First-principles data

Ni2NBr (P-4m2, No. 115) / DFT-PBEsol / mean atomic volume 14.5 Å³ per atom